| Crystal | Space group | Theory | Remark | Result |
|---|---|---|---|---|
| KCuS | Pnma | HSE06 | - | calculated direct band gap 2.97 eV |
| Tb4Ga2O9 | P21/c | HSE06 | 4f levels left out | calculated direct band gap 5.20 eV |
| TaNbSiTe4 | P21/c | HSE06 | - | calculated direct band gap 0.46 eV |
| GdCuO2 | R-3m | HSE06 | - | calculated direct band gap 3.99 eV; calculated energy gap including spin-orbit interaction 3.85 eV |